{"formula": "SiBrCH3(ads) → SiCH3(ads) + Br(ads) on Si-terminated NbSi2(10-12)", "xc": "r²SCAN+rVV10//rev-vdW-DF2", "remark": "the same calculation in rev-vdW-DF2 missed its lab check; the saddle has no imaginary mode on a rigid slab; the surface itself rearranges; the top lies below the separated reactants or products", "transition-state energy relative to the adsorbed reactant [eV]": -0.03}
{"formula": "SiSiSi* → Si2* + Si* on Ru(0001)", "xc": "optB88-vdW//rev-vdW-DF2", "remark": "the same calculation in rev-vdW-DF2 missed its lab check; an adsorbate's atoms are at most weakly bonded to each other", "transition-state energy relative to the adsorbed reactant [eV]": 0.17}
{"formula": "the reaction CH2C* → CHC* + H* on Si-terminated Mo3Si(110)", "xc": "optB88-vdW//rev-vdW-DF2", "remark": "the same calculation in rev-vdW-DF2 missed its lab check", "transition-state energy relative to the adsorbed reactant [eV]": 1.21}
{"formula": "reaction Al(N(CH3)2)3Cl* → Al(N(CH3)2)2Cl* + N(CH3)2* on Al-terminated γ-TiAl(110)", "xc": "optB88-vdW//rev-vdW-DF2", "remark": "the same calculation in rev-vdW-DF2 missed its lab check", "transition-state energy relative to the adsorbed reactant [eV]": 0.63}
{"formula": "reaction Ti(CH3CH(CH3)O)4* → Ti(CH3CH(CH3)O)3(CH3C(CH3)O)* + H* on Al-terminated Al3Ti(110)", "xc": "optB88-vdW//rev-vdW-DF2", "remark": "the same calculation in rev-vdW-DF2 missed its lab check", "transition-state energy relative to the adsorbed reactant [eV]": 1.74, "apparent activation energy relative to the gas-phase reactant [eV]": -1.73}
{"formula": "dissociation of adsorbed cyclo[C(CHCH)CHCHCHCH] into cyclo[C(CHCH)CCHCHCH]* and H* on Ir(211)", "xc": "optB88-vdW//rev-vdW-DF2", "remark": "the same calculation in rev-vdW-DF2 missed its lab check", "transition-state energy relative to the adsorbed reactant [eV]": 0.95}
{"formula": "CH3NH2* → CH2NH2* + H* on Ni(111)", "xc": "RPBE//rev-vdW-DF2", "transition-state energy relative to the adsorbed reactant [eV]": 1.16, "apparent activation energy relative to the gas-phase reactant [eV]": 0.70}
{"formula": "CHC(CF)O* → CHC(C)O* + F* on Cu(111)", "xc": "optB88-vdW//rev-vdW-DF2", "remark": "the same calculation in rev-vdW-DF2 missed its lab check", "transition-state energy relative to the adsorbed reactant [eV]": 0.89}
{"formula": "the reaction Rh(CH2CHCH2)3* → Rh(CH2CHCH2)2* + CH2CHCH2* on Rh(111) precovered with 10.2 O per nm²", "case": "1.57 nm² cell", "xc": "RPBE//rev-vdW-DF2", "remark": "the path may rise further; only an estimate, as no saddle converged; the reactant is unbound in this method, so this means little", "transition-state energy relative to the adsorbed reactant [eV]": 0.12}
{"formula": "CH3C* → CH2C* + H* on the Si-terminated tetragonal WSi2(112) surface", "xc": "r²SCAN+rVV10//rev-vdW-DF2", "remark": "the same calculation in rev-vdW-DF2 missed its lab check", "transition-state energy relative to the adsorbed reactant [eV]": 1.37}
{"formula": "reaction AlCpI* → AlI* + (Cp)* on Al-terminated θ-CuAl2(001)", "xc": "RPBE//rev-vdW-DF2", "transition-state energy relative to the adsorbed reactant [eV]": 0.43}
{"formula": "dissociation of Al(iPr-AMD)(C2H5)2* into Al(C2H5)2* and iPr-AMD* on the Al/Ni-terminated NiAl(110) surface", "case": "iPr-amd: N,N'-diisopropylacetamidinate", "xc": "RPBE//rev-vdW-DF2", "remark": "a much lower path may exist; DFT didn't follow the whole path; the reactant is unbound in this method, so this means little", "transition-state energy relative to the adsorbed reactant [eV]": 2.28}